DFT results

SnGeSiN$_{4}$ (I2$_{1}$2$_{1}$2$_{1}$), Al-for-Sn substitution (Al$_{\mathrm{Sn}}$), site fraction 1/4 by DFT-PBEsol => total magnetization of the cell 0.999 μB, maximum site-projected spin moment 0.069 μB
As2Se3 (C2/m), sheet, 3 layers by RPBE+D3 => electron affinity 4.30 eV
NaBiZrTiO6 (Cm) by DFT-PBE => E$_{form}$ -2.47 eV atom⁻¹
IrNi2Cu (Pmmm), (110) surface, 8.4 Å film by PW91 => E$_{surf}$ 2.25 J m⁻²